- C15H12AgN3O3S in P-1: r2SCAN+rVV10 electrons per atom (filled shells, Ag 4d) 9.8, band centre from the valence band top (filled shells, Ag 4d) -1.86 eV, electrons per atom (filled shells, C 2p) 2.8, band centre from the valence band top (filled shells, C 2p) -5.47 eV, electrons per atom (filled shells, O 2p) 4.5, band centre from the valence band top (filled shells, O 2p) -3.53 eV
- BiLa4NS2 in Cmcm, no. 63: HSE06 hybrid DFT calculated band gap with spin-orbit coupling 0.00 eV